At the PBEsol level, Hf3Zr3Ru4Ir2 in P4/mmm shows an enthalpy of formation of -0.73 eV atom⁻¹.
According to DD-r²SCANH, In2HfSiO7 in Cm (+1.6% uniaxial strain along [001]) has a calculated band gap Eg of 5.73 eV.